Simulation summary

Q: What does transition-state theory on optB88-vdW//r²SCAN+rVV10 give for the reaction SiMe3(OMe) → C4H11OSi* + H* (by C-H scission, with the H going to the surface's N; SiMe3(OMe) = methoxytrimethylsilane) on bare TiN(100) (1.16 nm² cell, gas at 10 Pa) (remark: r2SCAN+rVV10 missed its lab check on sticking probabilities; the product can fall back, so it assumes a further step that takes 1 s; with estimated vibrations)?
A: The base-10 logarithm of the per-site net rate in s⁻¹ at 150 °C, assuming no competing reactions is -13.4, the base-10 logarithm of the per-site net rate in s⁻¹ at 250 °C, assuming no competing reactions is -13.6, the base-10 logarithm of the per-site net rate in s⁻¹ at 350 °C, assuming no competing reactions is -13.8 and the base-10 logarithm of the per-site net rate in s⁻¹ at 450 °C, assuming no competing reactions is -13.9.

Q: What does r²SCAN-D4//ωB97X-D3(BJ) give for gaseous SbF2Br (name: bromodifluoroantimony) (remark: not checked against measurements)?
A: The vertical ionisation energy (VIE) is 10.82 eV, the adiabatic ionization energy is 10.66 eV, the EA_v is 0.35 eV, the electron affinity E(optimized neutral) − E(optimized anion) is 1.58 eV and the anion VDE is 3.21 eV.

Task: estimate the harmonic transition-state theory on optB88-vdW//rev-vdW-DF2 result for the reaction H2* + I* → HI* + H* on Cu(111) (remark: the same calculation in rev-vdW-DF2 missed its lab check on barriers; probably too high; only an estimate, as no saddle converged).
Answer: log10 k_fwd (s⁻¹ per site, unit coverages) at 200 °C -2.8, log10 k_fwd (s⁻¹ per site, unit coverages) at 300 °C -0.6, log10 k_fwd (s⁻¹ per site, unit coverages) at 400 °C 1.0 and common logarithm of the rate constant of the back reaction in s⁻¹ per site, at 300 °C and unit coverages 12.9

Q: What does transition-state theory on ωB97M-V//r²SCAN+rVV10 give for tetrakis(dimethylamido)hafnium adsorbed on a full inhibitor layer of chlorotrimethylsilane (bound by SiMe3Cl + H* → SiC3H9* + HCl; 2.5 per nm²), less one molecule per cell, on a-HfO2 (6.7 OH/nm²) (1.19 nm² cell, gas at 10 Pa) (remark: not checked against measurements; one patch of a glass that a learned potential made; with estimated vibrations)?
A: The log10(equilibrium coverage) of the molecularly adsorbed species at 250 °C, as a fraction of sites and with reactions neglected is -4.6.

Task: estimate the PBEsol result for a rutile TiO2 supercell (8 formula units) with 4 Zr substituting for Ti (one quasi-random cell, stress-free, space group P1, the ideal rutile cell's axes a ≤ b) (remark: not checked against measurements).
Answer: a 4.729 angstrom, b-axis lattice constant 4.731 angstrom, lattice constant c 3.100 angstrom, V_cell/Z 34.68 Å3 and max. cell-angle deviation from 90° 0.6 degrees

Task: estimate the ωB97M-V//ωB97X-D3(BJ) result for the gas-phase dissociative ionization e⁻ + SiH2(OMe)2 → SiH2(OMe) + OCH3⁺ (rearranged) + 2 e⁻ (remark: not checked against measurements).
Answer: thermochemical threshold E_th(0 K) 12.20 eV

Q: What does transition-state theory on r²SCAN+rVV10 give for the reaction MoCl5 → MoCl4* + Cl* at a full inhibitor layer of (dimethylamino)trimethylsilane (bound by SiMe3(NMe2) → SiC3H9* + C2H6N*; 1.3 per nm²) on bare C54-TiSi2(001) (1.57 nm² cell, gas at 10 Pa) (remark: not checked against measurements; from a constrained structure, not a true saddle; other bonds change too; the product can fall back, so it assumes a further step that takes 1 s; the slab has a lower form; with estimated vibrations)?
A: The base-10 logarithm of the per-site net rate in s⁻¹ at 250 °C, assuming no competing reactions is -4.3, the base-10 logarithm of the per-site net rate in s⁻¹ at 400 °C, assuming no competing reactions is -2.9 and the base-10 logarithm of the per-site net rate in s⁻¹ at 550 °C, assuming no competing reactions is -2.0.

Q: What does LAK on r²SCAN geometries give for 3C-SiC (space group F-43m) doped with 3.0×10²¹ cm⁻³ N occupying 6.25% of the C sites (periodic array of neutral dopants, at the undoped r2SCAN lattice, no spin-orbit coupling) (remark: not checked against measurements)?
A: The E_F − E_C (rigid-band approximation, undoped host at the same electron concentration) is 0.940 eV and the rigid-band density of states at the Fermi level of the undoped host at the same electron concentration is 5.6e+21 per eV per cm³.

Q: What does DD-PBE0 on HSE06 geometries give for N_{i} in low quartz (silicon dioxide) (charge 0, spin 1/2, about C1 symmetry, nucleus: Si with 4 O at 1.61 Å, 4.23 Å from the atom with the most spin) (remark: the isotropic part lacks core polarization)?
A: The isotropic part of the ²⁹Si hyperfine tensor is -0.46 MHz and the b(²⁹Si) (A∥ = a + 2b) is -0.19 MHz.

Q: What does r²SCAN+rVV10 give for Cl adsorbed on clean cubic TaN(100), coverage 10.4 nm⁻² (0.77 nm² cell) (remark: a rebuilt layer, which a real surface needn't reach; r2SCAN+rVV10's magnetism here may be an artefact; the slab may be too thin; the starting surface has a lower form)?
A: The Bader charge before modification (mean), lifted surface Ta bonded to 4 added Cl is 1.90 e, the average Bader atomic charge after the modification, for lifted surface Ta bonded to 4 of the added Cl is 2.23 e, the initial mean length of the Ta–N back bonds that survive modification, for surface Ta that ends up lifted and bonded to 4 added Cl is 2.229 angstrom and the average post-modification Ta–N bond distance over the unbroken backbonds of lifted surface Ta coordinated to 4 added Cl is 1.961 angstrom.

Task: estimate the optB88-vdW//rev-vdW-DF2 result for the elementary step CH3NH2* → CH3* + NH2* on CoSi2(110) with mixed Co/Si termination (remark: not checked against measurements).
Answer: surface reaction energy ΔE, each adsorbate in its own cell -0.71 eV

Task: estimate the rev-vdW-DF2//r²SCAN+rVV10 result for the etch step (*N)2SiF2 + H(g) → (*N)SiHF2 + *N• (H• breaking the Si-N back bond, from the Si side; once the site has reacted with 1 HF; the site also has a dative bond to *NH2) on β-Si3N4 (0001) slab with 6.0 surface NH2 and 6.0 surface NH per square nanometer (1.50 nm² cell) (remark: not checked against measurements).
Answer: reactant adsorption energy before reaction (negative means binding) -0.24 eV and reaction energy from the separated reactants to the product 0.01 eV

Q: What does B2GP-PLYP-D3(BJ)//ωB97X-D3(BJ) give for the SiHCl + I⁺ + 2e⁻ channel in the electron ionization of gas-phase SiHClI (remark: not checked against measurements)?
A: The thermochemical threshold E_th(0 K) is 12.23 eV.

Task: estimate the r²SCAN on HSE06 geometries result for the As_{Si}–Zn_{Si} pair in diamond cubic silicon (charge +1, spin 1, about C3v symmetry, nucleus: Zn with 3 Si at 2.43 to 2.44 Å and 1 As at 2.44 Å, part of the defect and with the most spin) (remark: the ground state is unsure; probably depends on the cell's size).
Answer: ⁶⁷Zn quadrupolar coupling constant C_Q -0.23 MHz and spin-up minus spin-down electron count in the atom's Voronoi cell 0.184 electrons

Q: What does PBEsol + dilute-defect thermodynamics give for Mo3Al8 in C2/m, no. 12 (0.2 at.% excess Al, cell with β = 101°) (remark: the same calculation in r2SCAN missed its lab check on diffusion in compounds)?
A: The E_a,eff(V_Al, ∥b, 300 °C), formation + migration is 3.25 eV and the effective activation energy for diffusion via Al interstitials along the b axis at 300 °C (formation + migration) is 3.39 eV.

Q: What does r2SCAN give for B1-phase GaN with Zn occupying 16.7% and Ti occupying 16.7% of cation sites (stress-free, one quasi-random Ga32Zn8Ti8N48 cell) (remark: not checked against measurements)?
A: The lattice constant a is 4.248 angstrom.

Task: estimate the TASK on r²SCAN geometries result for In2O3 (Ia-3) with Ta on 3.12% of the In sites (9.5×10²⁰ cm⁻³) (periodic array of neutral dopants, site beside 6 O, at the undoped r2SCAN lattice, site symmetry 2, no spin-orbit coupling) (remark: the same calculation in HSE06 missed its lab check; another form is close in energy, and other methods may prefer it).
Answer: computed host band gap change from the same number of free electrons alone (jellium countercharge, no dopant atoms) -0.107 eV, absorption-edge upshift ΔE (undoped host + jellium, same electron concentration n) 1.535 eV, Drude effective mass of the pure host with as many conduction electrons on a homogeneous positive background 0.458 m_0 and unscreened ħω_p (undoped host, same electron count, jellium background) 2.40 eV

Task: estimate the r2SCAN result for an O vacancy with added 2 H near the interface of amorphous SiO2 on amorphous InGaZnO4 (0.3 Å into the amorphous SiO2 from interface 1) (remark: one site in one model; a nearby site is lower; a lower state of another sort isn't counted; the passivant doesn't stay bonded at the defect; its depth differs with its charge; not checked against measurements).
Answer: binding energy, positive = bound, referenced to 2 separate H interstitial atoms 4.1 Å into the amorphous SiO2, at E_F = E_V(a-InGaZnO4) 0.34 eV

Q: What does LAK give for Pt2In3 in P-3m1 (r2SCAN structure)?
A: The ρ₀λ product along a (constant mean free path approximation) is 16.2 ×10⁻¹⁶ Ω m², the product of bulk resistivity and electron mean free path for current along c, with constant mean free path is 30.9 ×10⁻¹⁶ Ω m² and the resistivity × mean free path (constant MFP, based on direction-averaged conductivity) is 19.2 ×10⁻¹⁶ Ω m².

Q: What does r²SCAN with semicore states give for a Ga atom (bonded to 5 O at 1.84 to 2.24 Å) in amorphous phase of In-Ga-Zn-O with 4:1:1 cation stoichiometry (defect-free, quenched sample 2) (remark: such values missed their lab check; a learned potential made the glass)?
A: The ⁷¹Ga QCC (C_Q) is 17.5 MHz.

Q: What does LAK ΔSCF on r²SCAN geometries give for an O atom (neighbours Zn at 1.96 Å (which has 4 O), Zn at 1.98 Å (4 O), Zn at 2.13 Å (4 O), In at 2.17 Å (5 O); 2.84 Å from the defect) at an O vacancy (charge 0; the missing O was bonded to 4 Zn; nearest metals Zn at 1.7 Å, Zn at 1.9 Å, Zn at 2.1 Å, Zn at 2.8 Å and Zn at 2.9 Å) in a-InZnO (In:Zn = 1:5) (remark: not checked against measurements; a learned potential made the glass; it may ionize in a larger cell)?
A: The O 1s XPS binding energy shift vs. the mean over O atoms in the defect-free film is 0.15 eV.

Task: estimate the PBEsol + Boltzmann transport result for rocksalt titanium monocarbide in Fm-3m, no. 225 (remark: the same calculation in r2SCAN missed its lab check).
Answer: resistivity due to electron-phonon scattering at 295 K 12.1 μΩ·cm, resistivity due to electron-phonon scattering at 373 K 18.1 μΩ·cm and resistivity due to electron-phonon scattering at 673 K 39.2 μΩ·cm

Task: estimate the r2SCAN result for C interstitial at the C-core 90° basal Shockley partial dislocation in SiC (silicon carbide) in P63mc, no. 186 (4H polytype, Burgers vector 1/3⟨1-100⟩, line along ⟨11-20⟩, glide plane (0001), core structure: glide set, with the double-period reconstruction, one defect per 12.3 Å of line).
Answer: ΔV_rel (bulk, q = 0) 13.3 Å3

Q: What does HSE06 give for the Si_{Ga}–V_{Ga} pair in InGaZnO4 (IGZO) in P2/m, no. 10 (Ga and Zn ordered in rows, charge -1, spin 1/2, about C1 symmetry, nucleus: Ga with 5 O at 1.85 to 2.20 Å, 1.89 Å from the atom with the most spin) (remark: this charge is never the stable one)?
A: The C_Q(⁶⁹Ga) is -14.4 MHz, the η_Q is 0.15, the spin-up minus spin-down electron count in the atom's Voronoi cell is -0.010 electrons, the s-projected spin magnetization within the atom's PAW sphere is -0.005 electrons, the N_p↑ − N_p↓ in the atom's PAW sphere is -0.010 electrons and the N_d↑ − N_d↓ in the atom's PAW sphere is 0.001 electrons.

Q: What does HSE06 give for the N_O defect in a-In-Ga-O (In/Ga = 1/1) (at an O site originally bonded to Ga at 1.83 Å, In at 2.11 Å, In at 2.16 Å) (remark: a learned potential made the glass; not checked against measurements, and a related check on crystals missed; a single hole may be bound too weakly; one site in one model)?
A: The defect correlation energy U_eff is 0.11 eV.

Task: estimate the PBE0-D3(BJ)//ωB97X-D3(BJ) result for Br⁻ formation from gaseous RuCl2Br2 by electron-induced ion-pair dissociation, leaving RuCl2Br⁺ (remark: not checked against measurements; a ground state's spin is unsure).
Answer: thermochemical threshold E_th(0 K) 8.05 eV

Task: estimate the r2SCAN result for the P_{Si}–V_{Hf} pair in hafnon (hafnium orthosilicate) (charge -1, C1 symmetry, local vibrational mode: the highest of 2 found about its light atoms, mainly a stretch of O-P) (remark: further local modes may be missing; may lie within the host's longitudinal optical band).
Answer: fraction of the mode's kinetic energy on one O atom 1.50 Å from the defect P atom 0.41, fraction of the mode's kinetic energy localized on the defect's P atom 0.35, KE(O)/KE(mode) for O at 1.56 Å from defect P (higher ratio of 2 such atoms) 0.04, KE(O)/KE(mode) for O at 1.56 Å from defect P (lower ratio of 2 such atoms) 0.03 and tilt of the defect P atom's oscillation direction away from the c-axis 34 degrees

Q: What does r²SCAN+rVV10 with HSE06 band edges give for Ta_{i} in As2Se3 (arsenic selenide) in C2/m, no. 12 (in the growth that favours it most, with chemical potentials relative to the elements of -2.43 eV for Ta) (remark: a lower state may be missing; not checked against measurements)?
A: The defect formation energy ΔH_D,q (q = +2, E_F = E_V) is 1.48 eV, the defect formation energy ΔH_D,q (q = +1, E_F = E_V) is 1.97 eV, the defect formation energy ΔH_D,q (q = 0, E_F = E_V) is 2.88 eV and the defect formation energy ΔH_D,q (q = -1, E_F = E_V) is 3.27 eV.

Q: What does rev-vdW-DF2 + harmonic transition-state theory give for Cl out-diffusion at the Al-terminated θ-CuAl2(001) surface (1.4 Cl atoms/nm², from its most stable site 2.15 to 4.3 Å deep to that up to 2.15 Å deep) (remark: not checked against measurements; metastable, as a structure with a displaced host atom lies lower)?
A: The log₁₀ rate constant (s⁻¹) at 200 °C is 5.9, the log₁₀ rate constant (s⁻¹) at 300 °C is 7.1 and the log₁₀ rate constant (s⁻¹) at 400 °C is 7.9.

Q: What does harmonic transition-state theory on RPBE//rev-vdW-DF2 give for conversion of adsorbed cyclo[CCHCHCHCH] to adsorbed CHCHCHCHC on NiAl(110) terminated by both Al and Ni?
A: The log10(k_1/s⁻¹), forward step, T = 200 °C is 0.3, the log10(k_1/s⁻¹), forward step, T = 300 °C is 2.5, the log10(k_1/s⁻¹), forward step, T = 400 °C is 4.1 and the log10 of the reverse rate constant in s⁻¹ at 300 °C is 3.6.

Task: estimate the ωB97X-D3(BJ) result for gaseous TeO(OH)⁻ (singlet, anion of: hydroxooxotellurium).
Answer: q_Hirshfeld(Te) -0.10 e, Hirshfeld (stockholder) charge of the terminal O directly attached to the central Te -0.60 e and Hirshfeld charge on the OH ligand -0.30 e

Task: estimate the r²SCAN+rVV10//rev-vdW-DF2 result for the surface reaction Mo(cyclo[CCHCHCHCH])(CH2CHCH2)(CO)2_ads → Mo(CH2CHCH2)(CO)2_ads + cyclo[CCHCHCHCH]_ads on Mo(110) (remark: the same calculation in rev-vdW-DF2 missed its lab check).
Answer: barrier height from the adsorbed reactant to the transition state 0.44 eV